DFT results

tetragonal Ga2AuNiBa [No. 129] / r2SCAN / mean Bader effective charge QB of Ba: 1.28 e / mean Bader effective charge QB of Ni: -0.45 e / mean Bader effective charge QB of Au: -1.13 e / mean Bader effective charge QB of Ga: 0.15 e
hexagonal Al6CoGe2 [No. 189] / r2SCAN / mean Bader effective charge QB of Co: -4.70 e / mean Bader effective charge QB of Al: 1.53 e / mean Bader effective charge QB of Ge: -2.24 e
tetragonal Au3AgLa2Ge4 [No. 115] / r2SCAN / mean Bader effective charge QB of La: 1.64 e / mean Bader effective charge QB of Ag: -0.27 e / mean Bader effective charge QB of Au: -0.97 e / mean Bader effective charge QB of Ge: -0.02 e
orthorhombic Bi2CaS4 [No. 63] / r2SCAN+rVV10 / mean Bader effective charge QB of Ca: 1.55 e / mean Bader effective charge QB of Bi: 1.40 e / mean Bader effective charge QB of S: -1.09 e
SrIn4Sn [P6/mmm] / r2SCAN / mean Bader effective charge QB of Sr: 1.34 e / mean Bader effective charge QB of In: -0.26 e / mean Bader effective charge QB of Sn: -0.28 e
La3Rh4Al2 [C2/m] / r2SCAN / mean Bader effective charge QB of La: 1.38 e / mean Bader effective charge QB of Rh: -1.73 e / mean Bader effective charge QB of Al: 1.41 e
monoclinic Ga2Pd3Ba2 [No. 12] / r2SCAN / mean Bader effective charge QB of Ba: 1.17 e / mean Bader effective charge QB of Pd: -0.79 e / mean Bader effective charge QB of Ga: 0.03 e
monoclinic FeZnBaF7 [No. 14] / r2SCAN+U / mean Bader effective charge QB of Ba: 1.77 e / mean Bader effective charge QB of Zn: 1.52 e / mean Bader effective charge QB of Fe: 2.13 e / mean Bader effective charge QB of F: -0.77 e
C17H15BF2N2O2 [P-1] / r2SCAN+rVV10 / mean Bader effective charge QB of C: 0.15 e / mean Bader effective charge QB of H: 0.07 e / mean Bader effective charge QB of B: 2.44 e / mean Bader effective charge QB of O: -1.26 e / mean Bader effective charge QB of N: -0.95 e / mean Bader effective charge QB of F: -0.86 e
cubic AgRhSc4 [No. 216] / r2SCAN / mean Bader effective charge QB of Sc: 1.22 e / mean Bader effective charge QB of Rh: -2.76 e / mean Bader effective charge QB of Ag: -1.77 e
orthorhombic Th3CeN4 [No. 65] / r2SCAN / mean Bader effective charge QB of Ce: 1.59 e / mean Bader effective charge QB of Th: 2.01 e / mean Bader effective charge QB of N: -1.91 e
tetragonal CuPt15Fe4 [No. 123] / r2SCAN / mean Bader effective charge QB of Fe: 1.05 e / mean Bader effective charge QB of Pt: -0.31 e / mean Bader effective charge QB of Cu: 0.48 e
triclinic C25H28N2O12S2 [No. 1] / r2SCAN+rVV10 / mean Bader effective charge QB of C: 0.27 e / mean Bader effective charge QB of H: 0.19 e / mean Bader effective charge QB of O: -1.29 e / mean Bader effective charge QB of N: -1.40 e / mean Bader effective charge QB of S: 3.18 e
monoclinic BaB2Br8 [No. 15] / r2SCAN+rVV10 / mean Bader effective charge QB of Ba: 1.58 e / mean Bader effective charge QB of B: 1.50 e / mean Bader effective charge QB of Br: -0.57 e
monoclinic La2BaTeO7 [No. 14] / r2SCAN / mean Bader effective charge QB of Ba: 1.60 e / mean Bader effective charge QB of La: 2.18 e / mean Bader effective charge QB of Te: 3.38 e / mean Bader effective charge QB of O: -1.33 e
V3Ir4Zn [P4/mmm] / r2SCAN / mean Bader effective charge QB of V: 1.26 e / mean Bader effective charge QB of Ir: -1.07 e / mean Bader effective charge QB of Zn: 0.50 e
tetragonal AlGa3Ir4La2 [No. 115] / r2SCAN / mean Bader effective charge QB of La: 1.66 e / mean Bader effective charge QB of Ir: -1.60 e / mean Bader effective charge QB of Ga: 0.41 e / mean Bader effective charge QB of Al: 1.83 e
monoclinic C3H5KN4O3S [No. 14] / r2SCAN+rVV10 / mean Bader effective charge QB of K: 0.89 e / mean Bader effective charge QB of C: 0.42 e / mean Bader effective charge QB of O: -1.43 e / mean Bader effective charge QB of N: -0.46 e / mean Bader effective charge QB of H: 0.12 e / mean Bader effective charge QB of S: 3.39 e
triclinic C11H11NO4S [No. 2] / r2SCAN+rVV10 / mean Bader effective charge QB of C: 0.18 e / mean Bader effective charge QB of H: 0.13 e / mean Bader effective charge QB of O: -1.29 e / mean Bader effective charge QB of N: -1.39 e / mean Bader effective charge QB of S: 3.19 e
rhombohedral beta-copper thiocyanate / r2SCAN / mean Bader effective charge QB of Cu: 0.66 e / mean Bader effective charge QB of C: 0.61 e / mean Bader effective charge QB of N: -1.36 e / mean Bader effective charge QB of S: 0.08 e
monoclinic SnY2K2S6 [No. 12] / r2SCAN+rVV10 / mean Bader effective charge QB of K: 0.82 e / mean Bader effective charge QB of Y: 2.04 e / mean Bader effective charge QB of Sn: 1.72 e / mean Bader effective charge QB of S: -1.24 e
orthorhombic IrRu5W2 [No. 38] / r2SCAN / mean Bader effective charge QB of W: 0.98 e / mean Bader effective charge QB of Ru: -0.24 e / mean Bader effective charge QB of Ir: -0.78 e
tetragonal BiNbZr2 [No. 123] / r2SCAN / mean Bader effective charge QB of Zr: 0.86 e / mean Bader effective charge QB of Nb: -0.50 e / mean Bader effective charge QB of Bi: -1.22 e
Ti3Pd4As4 [I-42m] / r2SCAN / mean Bader effective charge QB of Ti: 1.54 e / mean Bader effective charge QB of Pd: -0.68 e / mean Bader effective charge QB of As: -0.48 e
tetragonal ZnSrBr4 [No. 88] / r2SCAN+rVV10 / mean Bader effective charge QB of Sr: 1.61 e / mean Bader effective charge QB of Zn: 1.07 e / mean Bader effective charge QB of Br: -0.67 e
monoclinic PuAg3Cl8 [No. 12] / r2SCAN+rVV10 / mean Bader effective charge QB of Ag: 0.71 e / mean Bader effective charge QB of Pu: 2.24 e / mean Bader effective charge QB of Cl: -0.55 e
orthorhombic AlZn2Pd5 [No. 55] / r2SCAN / mean Bader effective charge QB of Pd: -0.60 e / mean Bader effective charge QB of Zn: 0.53 e / mean Bader effective charge QB of Al: 1.94 e
LaYPtAg [F-43m] / r2SCAN / mean Bader effective charge QB of La: 1.42 e / mean Bader effective charge QB of Y: 1.67 e / mean Bader effective charge QB of Pt: -2.00 e / mean Bader effective charge QB of Ag: -1.10 e
orthorhombic MnRbCsF5 [No. 47] / r2SCAN+U / mean Bader effective charge QB of Cs: 0.93 e / mean Bader effective charge QB of Rb: 0.92 e / mean Bader effective charge QB of Mn: 2.02 e / mean Bader effective charge QB of F: -0.77 e
C28H24N8O10Zn [P-1] / r2SCAN+rVV10 / mean Bader effective charge QB of Zn: 1.37 e / mean Bader effective charge QB of C: 0.52 e / mean Bader effective charge QB of O: -1.26 e / mean Bader effective charge QB of N: -1.32 e / mean Bader effective charge QB of H: 0.31 e
triclinic C28H32Br2CuN8O2 [No. 2] / r2SCAN+rVV10 / mean Bader effective charge QB of N: -1.31 e / mean Bader effective charge QB of H: 0.16 e / mean Bader effective charge QB of Cu: 1.19 e / mean Bader effective charge QB of C: 0.30 e / mean Bader effective charge QB of O: -1.22 e / mean Bader effective charge QB of Br: -0.75 e
Ba2ScWO6 [R-3m] / r2SCAN+U / mean Bader effective charge QB of Ba: 1.58 e / mean Bader effective charge QB of Sc: 2.09 e / mean Bader effective charge QB of W: 2.85 e / mean Bader effective charge QB of O: -1.35 e